Computed values

With PET-OMat-S (machine-learned potential), we obtain for Al2 As5 Ga2 In1 [I4̄m2, no. 119] an isotropic shear modulus μ (Hill approximation) of 34.56 GPa, a VRH Young's modulus of 86.79 GPa, an elastic stiffness coefficient c11 of 111.3 GPa, an elastic stiffness coefficient c12 of 22.87 GPa, an elastic stiffness coefficient c13 of 43.39 GPa and an elastic stiffness coefficient c33 of 90.76 GPa. With revTPSS, we obtain for As2 In3 N1 [P3m1, no. 156] a cell volume per atom of 23.9 Å^3/atom. Calculations on Al1 B3 Ga2 N2 P4 [Cm, no. 8] (+0.75% biaxial strain in the (001) plane) with PBEsol yield a ΔE vs. the undeformed cell of 1.259 meV per atom and an average in-plane stress (tensile positive) of 2.037 GPa. Calculations on N1 Ru1 Sc1 Ti2 [I4/mcm, no. 140] with r2SCAN yield a cell volume per atom of 14.3 Å^3/atom. Calculations on Cd2HfSnO6 [R3] (-3% biaxial strain in the (0001) plane) with r2SCAN (remark: without LO-TO splitting) yield a maximum zone-center phonon frequency (no LO-TO splitting) of 780 1/cm. With PET-OMAD-S+D3(BJ) (machine-learned potential), we obtain for H1 I1 Se1 Zr1 [Cm, no. 8] a cell volume per atom of 18.9 Å^3/atom. Calculations on Au2 Mg1 Si2 Zr1 [P6̄m2, no. 187] with PBEsol yield an isotropic shear modulus μ (Hill approximation) of 71.19 GPa, a VRH Young's modulus of 179.8 GPa, an elastic stiffness coefficient c11 of 256.5 GPa, an elastic stiffness coefficient c12 of 112.8 GPa, an elastic stiffness coefficient c13 of 66.97 GPa and an elastic stiffness coefficient c33 of 169.2 GPa. With HSE06, we obtain for LiPdP [F-43m] a heat of formation of -0.54 eV/atom.